* SiBr$_{3}$Cl/HfSi(210) adsorption system (Si-terminated surface, crystal axes chosen so that b < c < a): rev-vdW-DF2 (remark: this method missed its lab check) adsorption energy, with more negative values meaning stronger binding -0.88 eV, energy of formation from HCl(g), SiH$_{4}$(g), HBr(g) and H$_{2}$(g) -3.91 eV
* short-circuited RuAl(110)/Hf$_{0.5}$Zr$_{0.5}$O$_{2}$(001)/RuAl(110) capacitor with a ferroelectric Pca2_1 film, film 8 cation planes thick, ordered alloy, RuAl (CsCl type) coherently strained to the film, abrupt single-domain model, polarization relative to cubic fluorite, top interface with 1/2 H added per outermost cation, polarized away from the top interface: RPBE on r2SCAN+rVV10 geometries (remark: not checked against measurements) electric field across the film thickness (negative when opposing the polarisation) 1.2 MV/cm
* interstitial O near the a-HfO$_{2}$/a-SiO$_{2}$ interface, z = 4.0 Å into a-SiO$_{2}$ (z = 0 at interface 1), nearest bonded atoms 2 O at q = +2 and 3 Hf at q = -2, ε$_{F}$ = ε$_{VBM}$ of a-HfO$_{2}$, μ set by molecular O$_{2}$: HISS (remark: one site in one model; the defect moves or rebonds away from this site; its depth differs with its charge; not checked against measurements) formation energy, charge state -1 4.05 eV
* a-InGaZnO (In:Ga:Zn = 1:2:1), O atom (bonded to 2 In and 2 Zn; 3.44 Å from the defect) at an O vacancy with one H 3.5 Å away (charge -1; as H on metal; the missing O was bonded to 1 In and 2 Ga; the metals nearest to the vacant site are In at 1.5 Å, Ga at 1.7 Å, In at 2.6 Å, Ga at 2.9 Å and Ga at 3.2 Å): r²SCAN (remark: such values missed their lab check; a learned potential made the glass; metals trap two of the electrons, and in HSE06 such forms are almost never as stable as charge +1) ¹⁷O QCC (C_Q) -2.16 MHz, quadrupole asymmetry parameter η 0.52